Calculated properties

Formula & Space group & Case & Theory & Remark & Result \\
\hline
Rh2Sc7Se2(010) slab & Imm2, No. 44 & 7.0 Å film & DFT-r2SCAN & - & DOS near EF (about ±0.2 eV) 1.072 states/eV per atom \\
Ti5CN4 & I4/mmm, No. 139 & - & DFT (LDA) & - & DOS near EF (about ±0.2 eV) 0.383 states/eV per atom \\
Co5Pd & P4/mmm & (110) surface, 7.2 Å film & AM05 & - & DOS near EF (about ±0.2 eV) 1.227 states/eV per atom; maximum spin magnetic moment on a single atom 1.922 Bohr magnetons \\
OsOCl2 & Immm, No. 71 & 2D form, 1 layer & rev-vdW-DF2 & - & DOS near EF (about ±0.2 eV) 0.222 states/eV per atom \\
Au2Ta3(001) slab & I4/mmm, No. 139 & 7.6 Å film & r²SCAN+SOC & - & DOS near EF (about ±0.2 eV) 0.928 states/eV per atom \\
Ru5V4Zr(110) slab & P4/mmm, No. 123 & 4.2 Å film & optB88-vdW & doubtful & DOS near EF (about ±0.2 eV) 1.129 states/eV per atom \\
FeLaGe3(100) slab & I4mm, No. 107 & 8.6 Å film & AM05 & - & DOS near EF (about ±0.2 eV) 0.690 states/eV per atom; spin polarization near the Fermi level -39.64 %; maximum spin magnetic moment on a single atom 2.168 Bohr magnetons \\
TiNbCAs & P-6m2 & (11-20) surface, 4.9 Å film & optB88-vdW & - & DOS near EF (about ±0.2 eV) 0.414 states/eV per atom \\
Cu8Ge(100) slab & I4/mmm, No. 139 & 15.3 Å film & DFT-HSE06 & - & DOS near EF (about ±0.2 eV) 0.205 states/eV per atom \\
W2N3 & P63/mmc & - & optB88-vdW & - & DOS near EF (about ±0.2 eV) 0.402 states/eV per atom \\
RhSrBaGe & R3m, No. 160 & - & DFT-r2SCAN & - & DOS near EF (about ±0.2 eV) 1.000 states/eV per atom \\
La3P2S & P-3m1, No. 164 & - & DFT-r2SCAN & - & DOS near EF (about ±0.2 eV) 0.300 states/eV per atom \\